Relaxed structures from a DFT study of W on Si's site at the 30° Shockley partial in Si (Fd-3m)

They can include metastable forms and reference structures, such as a clean host or a free molecule. Learned potentials proposed many of the starting structures, and made any amorphous part.

The defect in the dipole's cell (Si575W, charge -1, net moment 1 μB), relaxed in r2SCAN:
576
Lattice="20.5541 -18.8822 0.9265 19.5229 18.8822 -0.7957 0 0 15.3992" pbc="T T T"
Si 11.991 9.029 -0.318
Si 27.575 9.807 -0.264
Si 16.502 5.889 -0.151
Si 25.394 6.659 -0.165
Si 25.367 9.009 -0.179
Si 14.224 9.833 -0.218
Si 14.236 12.21 -0.217
Si 16.556 3.532 -0.081
Si 23.238 3.522 -0.055
Si 23.182 5.876 -0.117
Si 18.728 6.668 -0.12
Si 18.706 9.025 -0.143
Si 20.931 9.805 -0.134
Si 20.935 12.162 -0.113
Si 23.157 12.945 -0.135
Si 16.484 12.97 -0.136
Si 16.528 15.333 -0.08
Si 23.188 15.301 -0.074
Si 21.029 2.739 -0.035
Si 18.776 16.112 -0.039
Si 12.382 -0.413 0.142
Si 18.93 -0.396 0.084
Si 14.555 0.388 0.071
Si 21.141 0.385 0.065
Si 12.423 -2.781 0.267
Si 25.764 -2.747 0.265
Si 28.09 -6.666 0.411
Si 10.289 -6.039 0.435
Si 10.284 -3.73 0.436
Si 30.325 -5.849 0.519
Si 30.333 -3.466 0.458
Si 8.051 -6.74 0.553
Si 5.874 -2.779 0.667
Si 32.587 -2.691 0.803
Si 5.949 -0.397 0.84
Si 3.785 0.406 0.924
Si 39.481 -0.397 1.02
Si 37.266 0.404 1.036
Si 32.77 -0.333 1.188
Si 4.062 2.76 1.155
Si 6.331 3.526 1.24
Si 6.377 5.891 1.318
Si 33.107 3.617 1.431
Si 33.132 5.952 1.482
Si 8.627 6.644 1.52
Si 28.698 6.729 1.637
Si 28.687 9.062 1.648
Si 10.877 9.834 1.584
Si 9.183 -0.627 1.716
Si 10.953 2.692 1.681
Si 30.901 2.887 1.709
Si 13.139 5.877 1.682
Si 15.353 9.039 1.721
Si 13.178 3.514 1.765
Si 26.554 3.537 1.82
Si 19.847 5.881 1.815
Si 26.508 5.891 1.757
Si 15.368 6.674 1.754
Si 22.067 6.66 1.808
Si 22.039 9.014 1.789
Si 17.587 9.815 1.775
Si 24.257 9.794 1.754
Si 24.252 12.144 1.774
Si 17.597 12.176 1.791
Si 19.83 12.955 1.817
Si 17.685 2.746 1.87
Si 24.354 2.742 1.877
Si 19.904 3.526 1.878
Si 19.875 15.313 1.878
Si 22.103 16.104 1.871
Si 15.605 -0.399 2.044
Si 22.272 -0.4 1.996
Si 28.811 -0.378 1.988
Si 11.245 0.365 2.038
Si 17.813 0.393 2.008
Si 24.473 0.388 1.966
Si 17.952 -16.119 2.082
Si 20.181 -15.325 2.069
Si 20.236 -12.967 2.145
Si 20.183 -3.534 2.119
Si 15.729 -2.752 2.131
Si 22.4 -2.754 2.127
Si 15.821 -12.155 2.201
Si 22.466 -12.182 2.164
Si 15.823 -9.807 2.229
Si 22.486 -9.822 2.197
Si 18.039 -9.025 2.192
Si 24.719 -9.043 2.246
Si 18.018 -6.672 2.181
Si 24.71 -6.681 2.227
Si 13.572 -5.904 2.244
Si 20.235 -5.889 2.173
Si 13.53 -3.551 2.194
Si 26.906 -3.529 2.23
Si 26.941 -5.893 2.307
Si 9.167 -2.887 2.326
Si 29.13 -2.707 2.31
Si 30.872 0.617 2.278
Si 29.201 -9.856 2.405
Si 11.388 -9.062 2.353
Si 11.376 -6.725 2.374
Si 31.45 -6.669 2.469
Si 6.943 -5.965 2.499
Si 6.958 -3.624 2.543
Si 33.694 -5.897 2.642
Si 33.736 -3.531 2.701
Si 7.248 0.361 2.694
Si 36.003 -2.768 2.794
Si 2.7 -0.407 2.83
Si 0.505 0.399 2.862
Si 36.267 -0.409 2.99
Si 34.102 0.397 3.037
Si 7.476 2.701 3.149
Si 34.195 2.77 3.297
Si 32.028 6.72 3.428
Si 9.748 3.428 3.537
Si 9.754 5.82 3.478
Si 11.994 9.022 3.534
Si 29.797 3.717 3.603
Si 29.79 6.025 3.567
Si 11.99 6.643 3.581
Si 14.232 9.811 3.64
Si 27.581 9.814 3.599
Si 14.253 12.178 3.65
Si 14.323 2.736 3.733
Si 27.659 2.764 3.748
Si 16.496 5.891 3.7
Si 23.186 5.881 3.735
Si 18.725 6.668 3.731
Si 25.397 6.672 3.688
Si 18.704 9.027 3.707
Si 25.369 9.022 3.673
Si 20.93 9.808 3.715
Si 20.937 12.167 3.735
Si 23.163 12.947 3.714
Si 16.494 12.954 3.724
Si 21.033 2.743 3.816
Si 16.549 3.531 3.773
Si 23.241 3.527 3.798
Si 16.547 15.313 3.789
Si 23.205 15.306 3.772
Si 18.786 16.105 3.822
Si 18.959 -0.394 3.93
Si 25.527 -0.4 3.936
Si 21.162 0.389 3.916
Si 27.7 0.396 3.893
Si 21.273 -16.119 3.982
Si 16.88 -15.312 4.034
Si 23.515 -15.326 4.013
Si 19.06 -2.748 4.033
Si 12.23 -0.428 4.048
Si 14.445 0.386 3.952
Si 16.917 -12.956 4.105
Si 23.575 -12.966 4.091
Si 19.137 -12.172 4.08
Si 19.147 -9.815 4.113
Si 21.37 -9.034 4.119
Si 21.353 -6.677 4.107
Si 16.905 -5.89 4.107
Si 23.578 -5.899 4.137
Si 16.852 -3.538 4.056
Si 23.53 -3.542 4.075
Si 12.416 -2.774 4.125
Si 25.75 -2.748 4.118
Si 25.817 -12.191 4.16
Si 12.509 -9.832 4.249
Si 25.844 -9.823 4.184
Si 14.715 -9.027 4.165
Si 14.694 -6.678 4.157
Si 28.085 -9.043 4.302
Si 28.093 -6.663 4.256
Si 10.244 -5.914 4.295
Si 10.224 -3.553 4.3
Si 30.34 -3.451 4.295
Si 8.043 -6.724 4.414
Si 30.331 -5.842 4.353
Si 5.911 -2.799 4.51
Si 32.63 -2.738 4.628
Si 6.115 -0.435 4.63
Si 3.902 0.387 4.731
Si 30.933 0.612 4.741
Si 32.997 -0.404 4.942
Si 39.509 -0.408 4.917
Si 37.331 0.4 4.955
Si 4.078 2.75 4.995
Si 6.343 3.514 5.074
Si 6.384 5.883 5.159
Si 33.137 3.613 5.253
Si 33.143 5.95 5.324
Si 30.941 2.858 5.429
Si 8.63 6.641 5.364
Si 10.875 9.838 5.429
Si 10.924 2.678 5.547
Si 13.129 5.867 5.537
Si 28.702 6.718 5.529
Si 28.69 9.055 5.518
Si 13.161 3.499 5.62
Si 26.505 5.897 5.612
Si 15.362 6.666 5.611
Si 15.352 9.032 5.584
Si 22.037 9.017 5.64
Si 17.587 9.808 5.631
Si 24.255 9.792 5.61
Si 24.246 12.142 5.631
Si 28.994 -0.353 5.747
Si 17.692 2.749 5.718
Si 24.356 2.742 5.734
Si 19.911 3.528 5.731
Si 26.554 3.546 5.669
Si 19.849 5.883 5.665
Si 22.067 6.664 5.658
Si 17.603 12.168 5.652
Si 19.835 12.952 5.671
Si 19.884 15.311 5.735
Si 22.114 16.104 5.719
Si 17.832 0.396 5.835
Si 17.962 -16.115 5.937
Si 20.186 -15.318 5.923
Si 15.636 -0.399 5.853
Si 22.256 -0.401 5.872
Si 24.455 0.387 5.858
Si 20.239 -12.96 5.997
Si 15.829 -12.153 6.046
Si 22.468 -12.175 6.017
Si 22.489 -9.815 6.047
Si 18.04 -9.024 6.043
Si 18.016 -6.672 6.035
Si 20.233 -5.89 6.026
Si 13.536 -3.555 6.043
Si 20.18 -3.535 5.971
Si 15.734 -2.753 5.974
Si 22.396 -2.755 5.981
Si 11.089 0.347 5.989
Si 15.825 -9.805 6.079
Si 24.723 -9.035 6.097
Si 24.718 -6.672 6.076
Si 13.577 -5.907 6.087
Si 26.923 -3.513 6.074
Si 11.389 -9.066 6.178
Si 11.379 -6.73 6.175
Si 26.953 -5.881 6.153
Si 29.159 -2.69 6.152
Si 29.202 -9.858 6.252
Si 31.446 -6.662 6.316
Si 9.139 -2.875 6.305
Si 6.933 -5.963 6.362
Si 6.938 -3.625 6.426
Si 33.696 -5.913 6.495
Si 33.743 -3.553 6.556
Si 36.001 -2.77 6.648
Si 2.763 -0.407 6.65
Si 7.081 0.389 6.646
Si 0.568 0.397 6.708
Si 36.225 -0.407 6.863
Si 34.054 0.43 6.886
Si 9.136 -0.622 6.958
Si 7.445 2.719 7.019
Si 34.183 2.783 7.149
Si 9.745 5.827 7.333
Si 32.035 6.715 7.272
Si 9.731 3.439 7.393
Si 29.841 5.895 7.407
Si 11.984 6.649 7.431
Si 11.991 9.029 7.384
Si 29.868 3.534 7.451
Si 25.396 6.659 7.548
Si 25.367 9.01 7.527
Si 14.227 9.822 7.498
Si 27.573 9.813 7.451
Si 14.245 12.194 7.519
Si 14.335 2.736 7.579
Si 27.675 2.763 7.586
Si 16.555 3.534 7.622
Si 16.501 5.892 7.552
Si 23.182 5.881 7.588
Si 18.728 6.669 7.583
Si 18.705 9.027 7.562
Si 20.93 9.806 7.569
Si 20.933 12.164 7.592
Si 23.155 12.946 7.57
Si 16.491 12.959 7.577
Si 16.541 15.318 7.649
Si 23.186 15.303 7.631
Si 27.868 0.427 7.701
Si 21.037 2.741 7.671
Si 23.25 3.53 7.655
Si 18.787 16.108 7.675
Si 21.285 -16.118 7.83
Si 12.379 -0.412 7.843
Si 18.926 -0.395 7.792
Si 25.655 -0.395 7.754
Si 14.552 0.388 7.773
Si 21.134 0.386 7.779
Si 16.877 -15.314 7.885
Si 23.526 -15.327 7.856
Si 23.581 -12.967 7.936
Si 19.137 -12.172 7.931
Si 16.846 -3.535 7.908
Si 23.54 -3.534 7.921
Si 19.056 -2.749 7.886
Si 16.918 -12.957 7.955
Si 25.823 -12.197 8.004
Si 19.149 -9.815 7.963
Si 25.847 -9.827 8.032
Si 14.71 -9.032 8.015
Si 21.373 -9.031 7.969
Si 14.685 -6.682 8.01
Si 21.359 -6.673 7.955
Si 16.897 -5.89 7.959
Si 23.586 -5.893 7.985
Si 12.422 -2.78 7.967
Si 25.767 -2.748 7.964
Si 12.497 -9.821 8.096
Si 28.086 -9.044 8.15
Si 28.094 -6.663 8.105
Si 10.287 -6.036 8.137
Si 10.282 -3.727 8.136
Si 30.33 -5.837 8.205
Si 30.333 -3.443 8.153
Si 8.049 -6.735 8.262
Si 5.871 -2.776 8.371
Si 32.628 -2.758 8.475
Si 5.943 -0.395 8.546
Si 3.777 0.406 8.634
Si 33.034 -0.436 8.784
Si 39.528 -0.405 8.758
Si 37.333 0.397 8.808
Si 4.059 2.761 8.858
Si 6.329 3.526 8.941
Si 6.375 5.891 9.018
Si 33.135 3.589 9.13
Si 33.144 5.933 9.167
Si 8.625 6.646 9.219
Si 28.721 6.69 9.335
Si 28.698 9.036 9.348
Si 10.874 9.842 9.281
Si 9.18 -0.625 9.415
Si 10.95 2.692 9.381
Si 30.96 2.78 9.398
Si 13.136 5.879 9.383
Si 15.352 9.037 9.435
Si 31.062 0.449 9.545
Si 13.175 3.516 9.465
Si 26.601 3.518 9.533
Si 19.848 5.881 9.517
Si 26.525 5.874 9.464
Si 15.367 6.673 9.46
Si 22.067 6.661 9.511
Si 22.039 9.015 9.491
Si 17.586 9.815 9.483
Si 24.257 9.792 9.459
Si 24.253 12.143 9.476
Si 17.597 12.175 9.507
Si 19.829 12.955 9.525
Si 17.687 2.745 9.57
Si 24.387 2.744 9.58
Si 19.907 3.526 9.58
Si 19.875 15.312 9.593
Si 22.103 16.104 9.579
Si 15.602 -0.4 9.746
Si 22.296 -0.399 9.695
Si 28.934 -0.419 9.665
Si 11.243 0.365 9.738
Si 17.809 0.392 9.711
Si 24.509 0.394 9.661
Si 17.961 -16.116 9.787
Si 20.187 -15.322 9.77
Si 20.239 -12.964 9.846
Si 20.189 -3.532 9.819
Si 15.728 -2.753 9.831
Si 22.41 -2.752 9.829
Si 15.828 -12.161 9.897
Si 22.468 -12.182 9.865
Si 15.825 -9.811 9.927
Si 22.487 -9.822 9.896
Si 18.041 -9.025 9.891
Si 24.719 -9.045 9.946
Si 18.021 -6.672 9.881
Si 24.711 -6.683 9.925
Si 13.572 -5.906 9.943
Si 20.239 -5.888 9.873
Si 13.529 -3.553 9.893
Si 26.908 -3.542 9.924
Si 11.391 -9.066 10.05
Si 26.942 -5.901 10.004
Si 9.166 -2.885 10.027
Si 29.134 -2.74 10.031
Si 29.199 -9.853 10.106
Si 11.376 -6.728 10.072
Si 31.442 -6.658 10.171
Si 6.942 -5.961 10.203
Si 6.958 -3.622 10.245
Si 33.68 -5.873 10.362
Si 33.699 -3.499 10.45
Si 7.249 0.363 10.394
Si 35.98 -2.762 10.502
Si 2.702 -0.408 10.553
Si 0.508 0.397 10.602
Si 36.216 -0.404 10.721
Si 34.033 0.394 10.805
Si 7.475 2.703 10.849
Si 34.201 2.765 11.01
Si 32.055 6.713 11.116
Si 9.747 3.431 11.237
Si 9.752 5.823 11.178
Si 11.99 9.03 11.234
Si 29.836 5.971 11.256
Si 11.988 6.649 11.28
Si 14.224 9.826 11.347
Si 27.587 9.801 11.292
Si 14.322 2.736 11.431
Si 29.854 3.645 11.35
Si 16.496 5.887 11.402
Si 23.191 5.877 11.434
Si 18.724 6.667 11.432
Si 25.406 6.659 11.389
Si 18.704 9.025 11.41
Si 25.374 9.011 11.372
Si 20.93 9.807 11.417
Si 14.236 12.2 11.365
Si 20.94 12.165 11.438
Si 23.164 12.947 11.415
Si 16.48 12.968 11.43
Si 21.043 2.741 11.513
Si 27.695 2.74 11.483
Si 16.548 3.528 11.472
Si 23.255 3.523 11.496
Si 16.522 15.33 11.501
Si 23.209 15.306 11.475
Si 18.768 16.108 11.527
Si 18.966 -0.395 11.627
Si 25.597 -0.406 11.616
Si 21.174 0.388 11.611
Si 21.269 -16.118 11.69
Si 16.88 -15.309 11.736
Si 23.512 -15.326 11.717
Si 19.063 -2.749 11.732
Si 12.228 -0.43 11.747
Si 27.8 0.325 11.679
Si 14.442 0.386 11.652
W 30.189 1.088 11.718
Si 16.92 -12.954 11.807
Si 23.573 -12.967 11.793
Si 19.138 -12.169 11.78
Si 19.15 -9.812 11.813
Si 21.374 -9.03 11.818
Si 21.36 -6.672 11.806
Si 16.906 -5.891 11.806
Si 23.587 -5.894 11.836
Si 16.854 -3.538 11.755
Si 23.547 -3.535 11.775
Si 12.416 -2.776 11.824
Si 25.78 -2.757 11.825
Si 25.815 -12.193 11.861
Si 12.513 -9.837 11.942
Si 25.841 -9.826 11.885
Si 14.717 -9.029 11.863
Si 14.696 -6.68 11.855
Si 28.079 -9.045 12.004
Si 28.085 -6.668 11.96
Si 10.245 -5.917 11.993
Si 10.225 -3.556 11.999
Si 30.323 -3.475 12.01
Si 8.047 -6.733 12.11
Si 30.316 -5.85 12.059
Si 5.913 -2.796 12.212
Si 32.522 -2.562 12.305
Si 6.124 -0.433 12.333
Si 32.387 -0.108 12.441
Si 3.914 0.388 12.438
Si 39.455 -0.405 12.64
Si 37.254 0.401 12.691
Si 4.079 2.752 12.697
Si 6.343 3.516 12.775
Si 6.384 5.884 12.86
Si 33.141 3.642 12.961
Si 33.15 5.968 13.028
Si 8.63 6.644 13.065
Si 10.874 9.842 13.132
Si 10.924 2.678 13.246
Si 13.128 5.868 13.235
Si 28.716 6.685 13.212
Si 28.698 9.03 13.202
Si 31 2.812 13.25
Si 13.161 3.5 13.319
Si 26.516 5.873 13.309
Si 15.361 6.665 13.309
Si 15.35 9.031 13.279
Si 22.04 9.012 13.337
Si 17.585 9.811 13.328
Si 24.257 9.79 13.304
Si 24.25 12.139 13.328
Si 17.6 12.172 13.347
Si 17.692 2.745 13.413
Si 24.364 2.736 13.431
Si 19.91 3.526 13.423
Si 26.569 3.518 13.389
Si 19.85 5.881 13.362
Si 22.068 6.659 13.355
Si 19.833 12.954 13.368
Si 19.881 15.312 13.43
Si 22.112 16.104 13.416
Si 15.637 -0.401 13.55
Si 29.112 -0.344 13.543
Si 17.835 0.393 13.53
Si 24.488 0.383 13.542
Si 17.944 -16.115 13.645
Si 20.173 -15.32 13.628
Si 22.28 -0.403 13.557
Si 20.232 -12.962 13.699
Si 22.463 -12.175 13.718
Si 15.833 -12.143 13.746
Si 22.488 -9.815 13.748
Si 18.044 -9.019 13.743
Si 18.02 -6.668 13.734
Si 20.237 -5.887 13.724
Si 13.536 -3.558 13.741
Si 20.185 -3.533 13.669
Si 15.734 -2.755 13.672
Si 22.404 -2.755 13.678
Si 11.092 0.346 13.688
Si 15.83 -9.798 13.779
Si 24.722 -9.033 13.797
Si 24.722 -6.668 13.778
Si 13.577 -5.91 13.785
Si 26.948 -3.501 13.788
Si 11.391 -9.074 13.874
Si 11.38 -6.736 13.871
Si 26.955 -5.873 13.859
Si 29.183 -2.676 13.877
Si 29.201 -9.856 13.953
Si 31.435 -6.659 14.019
Si 9.143 -2.876 14.005
Si 6.937 -5.965 14.055
Si 6.942 -3.627 14.122
Si 33.66 -5.838 14.183
Si 33.668 -3.445 14.226
Si 35.943 -2.733 14.341
Si 2.76 -0.407 14.345
Si 7.091 0.39 14.345
Si 0.562 0.397 14.399
Si 35.975 -0.357 14.536
Si 33.696 0.459 14.519
Si 9.142 -0.624 14.659
Si 7.448 2.72 14.719
Si 34.14 2.779 14.862
Si 9.747 5.828 15.032
Si 32.03 6.723 14.976
Si 9.734 3.44 15.093
Si 29.829 5.921 15.124
Si 11.986 6.649 15.13
Si 29.847 3.577 15.151
Si 14.336 2.735 15.277
Si 27.674 2.744 15.311
Si 27.84 0.392 15.375
Si 21.282 -16.118 15.529
Si 25.633 -0.396 15.468
Si 16.848 -15.322 15.592
Si 23.524 -15.327 15.556
Si 23.579 -12.967 15.636
Si 19.126 -12.176 15.633
Si 16.846 -3.535 15.607
Si 23.54 -3.537 15.623
Si 19.056 -2.749 15.583
Si 16.904 -12.963 15.658
Si 25.822 -12.197 15.705
Si 19.146 -9.818 15.663
Si 25.845 -9.828 15.732
Si 14.71 -9.029 15.715
Si 21.37 -9.033 15.669
Si 14.685 -6.68 15.709
Si 21.357 -6.675 15.656
Si 16.897 -5.889 15.658
Si 23.583 -5.895 15.686
Si 12.496 -9.816 15.798
Si 28.083 -9.045 15.852
